First-principles data

[DFT-r2SCAN] hexagonal Ta2NbN3 (P-6), Mo_Nb, 1 in 6: average DOS within approximately ±0.4 eV of the Fermi level = 0.179 states/eV per atom